{"compound": "SrAl2TiO6", "space_group": "R32", "system": "using the SrAl2ZrO6 cell parameters", "method": "optB88-vdW", "CBM effective mass [m0]": 1.37}
{"compound": "Sc4ZrCd5", "space_group": "P4/mmm", "method": "HSE12s", "DOS within ~0.2 eV of E_F [states/eV per atom]": 0.616}
{"compound": "Y2IrZn", "space_group": "P4/mmm", "method": "r2SCAN", "atomic volume [Å³ per atom]": 21.3}
{"compound": "KAgCl3", "space_group": "C2/c", "method": "rSCAN", "remark": "doubtful: it includes the strain energy of another functional's geometry", "ΔE (vs. R-3c phase) [meV/atom]": 40.06}